{"formula": "(101)-oriented α-cristobalite SiO2 with a single-silanol surface concentration of 4.9 × 10¹⁴ cm⁻²", "case": "surface O atom (bonded to Si, and to Y of the adsorbate; accepting an H bond from O; 0.3 Å below the adsorbate-free surface's top heavy atom) beside the adsorbed product of the step O-H* + Y(MeCp)3 → O-Y(MeCp)2* + MeCpH, coverage = 0.61/nm2", "xc": "PBEsol ΔSCF on r²SCAN+rVV10 geometries", "remark": "its lab check passed, but had no case like this; the product may have lower forms", "O 1s BE (vs. E_vac of the adsorbate-free surface, one-point calibration to experiment) [eV]": 535.83, "O 1s core-level shift with respect to the substrate line [eV]": -2.11}
{"formula": "anatase TiO2(001) hydroxylated to 4.7 terminal OH groups/nm²", "case": "surface O atom (bonded to H and Ti, and to Al of the adsorbate; donating an H bond to O; 0.1 Å below the adsorbate-free surface's top heavy atom) beside the adsorbed product of the step O-H* + AlMe2(OiPr) → O-AlMe(OiPr)* + CH4, coverage = 0.78/nm2", "xc": "PBEsol ΔSCF on r²SCAN+rVV10 geometries", "remark": "its lab check passed, but had no case like this; the real surface's full reconstruction is left out; the product may have lower forms", "O 1s BE (vs. E_vac of the adsorbate-free surface, one-point calibration to experiment) [eV]": 537.46, "O 1s core-level shift with respect to the substrate line [eV]": 1.78}
{"formula": "bare, unpassivated (-111) surface of the monoclinic polymorph of HfO2", "case": "surface O atom (bonded to 2 Hf, and to Hf of the adsorbate; 0.1 Å above the adsorbate-free surface's top heavy atom) beside intact adsorbed HfI4, coverage = 0.76/nm2", "xc": "PBEsol ΔSCF on r²SCAN+rVV10 geometries", "remark": "its lab check passed, but had no case like this", "O 1s BE (vs. E_vac of the adsorbate-free surface, one-point calibration to experiment) [eV]": 535.70, "O 1s core-level shift with respect to the substrate line [eV]": 0.05}
{"formula": "am-Al2O3 with a surface OH concentration of 7.2 per nm²", "case": "surface O atom (bonded to H and 2 Al; donating an H bond to O; 2.5 Å below the adsorbate-free surface's top heavy atom) beside intact adsorbed W(CO)6, coverage = 0.90/nm2", "xc": "PBEsol ΔSCF on r²SCAN+rVV10 geometries", "remark": "its lab check passed, but had no case like this; one small patch, and a learned potential made the glass; the surface is metastable, as it has a lower form; a bond of the surface opens", "O 1s BE (vs. E_vac of the adsorbate-free surface, one-point calibration to experiment) [eV]": 537.65, "O 1s core-level shift with respect to the substrate line [eV]": 1.60}
{"formula": "monoclinic ZrO2(-111) hydroxylated to 4.5 bridged OH groups/nm²", "case": "surface O atom (bonded to H and Zr, and to Hf of the adsorbate; 0.2 Å above the adsorbate-free surface's top heavy atom) beside intact adsorbed Hf(MeCp)2Me(OMe), coverage = 0.75/nm2", "xc": "PBEsol ΔSCF on r²SCAN+rVV10 geometries", "remark": "its lab check passed, but had no case like this", "O 1s BE (vs. E_vac of the adsorbate-free surface, one-point calibration to experiment) [eV]": 535.86, "O 1s core-level shift with respect to the substrate line [eV]": 1.03}
{"formula": "bare (111) surface of cubic bixbyite Y2O3", "case": "surface O atom (bonded to 3 Y, and to Hf of the adsorbate; 0.3 Å below the adsorbate-free surface's top heavy atom; one of 3 alike) beside reacted HfCl4 (split into Cl3Hf (on O and Y) and Cl (on Y)), coverage = 0.52/nm2", "xc": "r²SCAN ΔSCF on r²SCAN+rVV10 geometries", "remark": "its lab check passed, but had no case like this; other products may be lower", "O 1s BE (vs. E_vac of the adsorbate-free surface, one-point calibration to experiment) [eV]": 534.36, "O 1s core-level shift with respect to the substrate line [eV]": 0.55, "O 1s core-level shift excluding final-state screening, relative to the same line of the substrate [eV]": 0.42, "core-hole screening contribution to the O 1s BE shift relative to the substrate signal [eV]": 0.13}
{"formula": "bare hexagonal La2O3(0001)", "case": "surface O atom (bonded to 3 La, and to Mo of the adsorbate; 0.3 Å above the adsorbate-free surface's top heavy atom) beside intact adsorbed MoO2Cl2, coverage 0.83 per nm²", "xc": "r²SCAN ΔSCF on r²SCAN+rVV10 geometries", "remark": "its lab check passed, but had no case like this; a little less sure, as it converged slowly", "O 1s BE (vs. E_vac of the adsorbate-free surface, one-point calibration to experiment) [eV]": 534.91}
{"formula": "hydroxylated rutile SnO2(110) with surface densities of 4.7 terminal and 4.7 bridging OH per nm²", "case": "surface O atom (bonded to H and Sn, and to Sn of the adsorbate; donating an H bond to O; 0.1 Å above the adsorbate-free surface's top heavy atom) beside the adsorbed product of the step (O)2Sn(NMe2)2* + H2O → (O)2Sn(NMe2)(OH)* + HNMe2 (earlier: Sn(NMe2)4 binds at O-H and loses NMe2 as HNMe2, then the grafted group loses NMe2 as HNMe2 to another O-H), coverage = 0.78/nm2", "xc": "PBEsol ΔSCF on r²SCAN+rVV10 geometries", "remark": "its lab check passed, but had no case like this; one NMe2 had taken a further hydrogen beforehand, which the equation doesn't show; the product may have lower forms", "O 1s BE (vs. E_vac of the adsorbate-free surface, one-point calibration to experiment) [eV]": 536.98, "O 1s core-level shift with respect to the substrate line [eV]": 1.04}
{"formula": "hydroxylated MgO(111), with 13.1 bridging OH per nm²", "case": "surface O atom (bonded to H and 3 Mg, and to Ti of the adsorbate; 0.2 Å above the adsorbate-free surface's top heavy atom; one of 2 alike) beside the adsorbed product of the step O-H* + TiCl4 → O-TiCl3* + HCl, coverage 1.09 per nm²", "xc": "PBEsol ΔSCF on r²SCAN+rVV10 geometries", "remark": "its lab check passed, but had no case like this; the product may have lower forms", "O 1s BE (vs. E_vac of the adsorbate-free surface, one-point calibration to experiment) [eV]": 534.40, "O 1s core-level shift with respect to the substrate line [eV]": 2.03}
{"formula": "(0001) surface of ruthenium with every fcc hollow occupied by one hydrogen atom", "case": "O atom (in C8H21HfO4; bonded to C and Hf; O-C 1.40 Å, O-Hf 1.91 Å) of reacted Hf(OEt)4 (turned into C8H21HfO4 (with H from the slab, on Ru)), coverage = 0.63/nm2", "xc": "RPBE ΔSCF on r²SCAN+rVV10 geometries", "remark": "its lab check passed, but had no case like this; other products may be lower", "BE(O 1s) relative to the Fermi edge with single-line experimental calibration [eV]": 530.79}
{"formula": "am-InGaZnO4 with a surface OH concentration of 6.9 per nm²", "case": "surface O atom (bonded to W of the adsorbate; accepting an H bond from O; 1.2 Å below the adsorbate-free surface's top heavy atom) beside the adsorbed product of the step O-H* + O-W(NtBu)2(NMe2)* → (O)2W(NtBu)2* + HNMe2 (earlier: W(NtBu)2(NMe2)2 binds at O-H and loses NMe2 as HNMe2), coverage = 0.86/nm2", "xc": "r²SCAN ΔSCF on r²SCAN+rVV10 geometries", "remark": "its lab check passed, but had no case like this; one small patch, and a learned potential made the glass; the surface is metastable, as it has a lower form; the product may have lower forms", "O 1s BE (vs. E_vac of the adsorbate-free surface, one-point calibration to experiment) [eV]": 534.74, "O 1s core-level shift with respect to the substrate line [eV]": 0.20, "O 1s core-level shift excluding final-state screening, relative to the same line of the substrate [eV]": 0.21, "core-hole screening contribution to the O 1s BE shift relative to the substrate signal [eV]": -0.01}
{"formula": "fluorinated wurtzite ZnO(10-10), with 11.9 F per nm²", "case": "surface O atom (bonded to 2 Zn, and to B of the adsorbate; 1.5 Å below the adsorbate-free surface's top heavy atom) beside reacted BCl3 (split into BCl2 (on O) and Cl (on Zn)), coverage 0.75 per nm²", "xc": "r²SCAN ΔSCF on r²SCAN+rVV10 geometries", "remark": "its lab check passed, but had no case like this; the surface is metastable, as it has a lower form; other products may be lower", "O 1s BE (vs. E_vac of the adsorbate-free surface, one-point calibration to experiment) [eV]": 538.79, "O 1s core-level shift with respect to the substrate line [eV]": 1.62, "O 1s core-level shift excluding final-state screening, relative to the same line of the substrate [eV]": 0.72, "core-hole screening contribution to the O 1s BE shift relative to the substrate signal [eV]": 0.90}
{"formula": "orthorhombic Hf0.5Zr0.5O2 between TiN(111) electrodes", "case": "added O atom (bonded to 6 Ti at 2.21 to 2.24 Å; 3.5 Å into the electrode from the electrode's outer plane that the polarization points towards) at O on N's site (3.5 Å into the electrode from the electrode's outer plane that the polarization points towards) in a stack", "xc": "LAK ΔSCF on r²SCAN geometries", "remark": "atoms' shifts narrowly missed their lab check; one small model of the interface; the stack's own moments are left out", "O 1s CEBE (zero at EF, scale calibrated to one measured line) [eV]": 531.30}
{"formula": "clean W(110) surface", "case": "O atom (bonded to C and Al, and to W of the surface) of intact adsorbed AlMe2(OiPr), coverage = 0.88/nm2", "xc": "PBEsol ΔSCF on r²SCAN+rVV10 geometries", "remark": "its lab check passed, but had no case like this; at best metastable, as a reacted form is lower", "BE(O 1s) relative to the Fermi edge with single-line experimental calibration [eV]": 531.85}
{"formula": "TiN(001)–amorphous HfO2–TiN(001) junction", "case": "added O atom (bonded to 6 Ti at 2.17 to 2.21 Å; 4.2 Å into the electrode from the electrode's outer plane) at O on N's site (4.2 Å into the electrode from the electrode's outer plane) in a stack", "xc": "PBEsol ΔSCF on r²SCAN geometries", "remark": "atoms' shifts narrowly missed their lab check; one small model of the interface; the stack has a lower, rebuilt form", "O 1s CEBE (zero at EF, scale calibrated to one measured line) [eV]": 531.44}
{"formula": "bare Co(0001)", "case": "O atom (in Cl3OW; bonded to W, and to Co of the surface) of reacted WOCl4 (split into Cl3OW (on Co) and Cl (on Co)), coverage 1.19 per nm²", "xc": "PBEsol ΔSCF on r²SCAN+rVV10 geometries", "remark": "its lab check passed, but had no case like this; other products may be lower", "BE(O 1s) relative to the Fermi edge with single-line experimental calibration [eV]": 530.49}
{"formula": "TiN(001)/a-Ta2O5/TiN(001) MIM structure with 5.2 added oxygen atoms per nm²", "case": "added O atom (bonded to 2 Ti at 1.81 to 1.82 Å with an angle of 102°; 1.8 Å into the amorphous Ta2O5 from the electrode's outer plane) at interstitial O (1.8 Å into the amorphous Ta2O5 from the electrode's outer plane) in a stack", "xc": "r²SCAN ΔSCF", "remark": "atoms' shifts narrowly missed their lab check; one small model of the interface; includes a wider rearrangement of the stack; atoms move off their sites; the oxide's binding energies are probably too high", "O 1s CEBE (zero at EF, scale calibrated to one measured line) [eV]": 529.45}
{"formula": "pristine (0001) facet of β-phase Si3N4", "case": "O atom (in C5MoO5; bonded to C, and to Si of the surface; O-C 1.27 Å, O-surface Si 1.84 Å) of reacted Mo(CO)6 (split into C5MoO5 (on N and Si) and CO (on N and Si)), coverage = 0.67/nm2", "xc": "HSE06 ΔSCF on r²SCAN+rVV10 geometries", "remark": "its lab check passed, but had no case like this; the surface is metastable, as it has a lower form; other products may be lower", "O 1s BE (vs. E_vac of the adsorbate-free surface, one-point calibration to experiment) [eV]": 538.33}
{"formula": "Ge(100)-(2×1), with one Cl on each dimer atom", "case": "O atom (in O4Ru; bonded to Ru) of reacted RuO4 (inserted into a surface bond), coverage 0.78 per nm²", "xc": "r²SCAN ΔSCF on r²SCAN+rVV10 geometries", "remark": "its lab check passed, but had no case like this; other products may be lower; less sure, as electrons probably drifted into a level that the hole pulls down", "O 1s BE (vs. E_vac of the adsorbate-free surface, one-point calibration to experiment) [eV]": 536.52}
{"formula": "amorphous Si2N2O terminated with 1.7 NH2, 3.4 OH and 3.4 NH per nm²", "case": "surface O atom (bonded to H and Si, and to Ga of the adsorbate; donating an H bond to N; 0.9 Å below the adsorbate-free surface's top heavy atom) beside intact adsorbed GaMe3, coverage = 0.85/nm2", "xc": "HSE06 ΔSCF on r²SCAN+rVV10 geometries", "remark": "its lab check passed, but had no case like this; one small patch, and a learned potential made the glass; the surface is metastable, as it has a lower form", "O 1s BE (vs. E_vac of the adsorbate-free surface, one-point calibration to experiment) [eV]": 537.36, "O 1s core-level shift with respect to the substrate line [eV]": 1.04}
{"formula": "bare GaN(10-10)", "case": "O atom (bonded to H and C, and to Ga of the surface; donating an H bond to N) of intact adsorbed iPrOH, coverage 1.01 per nm²", "xc": "r²SCAN ΔSCF on r²SCAN+rVV10 geometries", "remark": "its lab check passed, but had no case like this; at best metastable, as a reacted form is lower", "O 1s BE (vs. E_vac of the adsorbate-free surface, one-point calibration to experiment) [eV]": 537.49}
{"formula": "AlN(10-10) with 1 ML of OH on Al and 1 ML of H on N (1 ML = one per top-layer atom of that element)", "case": "surface O atom (bonded to Al, and to W of the adsorbate; level with the adsorbate-free surface's top heavy atom) beside intact adsorbed WF6, coverage = 1.08/nm2", "xc": "r²SCAN ΔSCF on r²SCAN+rVV10 geometries", "remark": "its lab check passed, but had no case like this; the surface is metastable, as it has a lower form; partly dissociated, with a bond stretched by over 18%; at best metastable, as a reacted form is lower; a bond of the surface opens", "O 1s BE (vs. E_vac of the adsorbate-free surface, one-point calibration to experiment) [eV]": 536.51}
{"formula": "clean Mo(110) surface", "case": "O atom (bonded to C and Si) of intact adsorbed SiPh(OMe)3, coverage = 0.65/nm2", "xc": "PBEsol ΔSCF on r²SCAN+rVV10 geometries", "remark": "its lab check passed, but had no case like this; the hole is probably overscreened in this small cell; a charge-transfer final state, so the main line may lie higher", "BE(O 1s) relative to the Fermi edge with single-line experimental calibration [eV]": 533.19}
{"formula": "Si(110), with one H on each top Si atom", "case": "O atom (in CH3O2; bonded to H and C) of reacted HCOOH (turned into CH3O2 (with H from the slab, on Si)), coverage 0.80 per nm²", "xc": "r²SCAN ΔSCF on r²SCAN+rVV10 geometries", "remark": "other products may be lower", "O 1s BE (vs. E_vac of the adsorbate-free surface, one-point calibration to experiment) [eV]": 537.79}
{"formula": "pristine (010) facet of β-phase Ga2O3", "case": "O atom (bonded to H and C; donating an H bond to O) of intact adsorbed acetylacetone (enol), coverage = 0.73/nm2", "xc": "HSE06 ΔSCF on r²SCAN+rVV10 geometries", "remark": "its lab check passed, but had no case like this; the surface is metastable, as it has a lower form; at best metastable, as a reacted form is lower; a bond of the surface opens", "O 1s BE (vs. E_vac of the adsorbate-free surface, one-point calibration to experiment) [eV]": 537.34, "O 1s core-level shift with respect to the substrate line [eV]": 1.05}